First-principles data

| Formula | Space group | Theory | Formation energy from the elements [eV per atom] |
|---|---|---|---|
| MgZn2S3 | Imm2 | SevenNet-l3i5 (machine-learned potential) | -1.01 |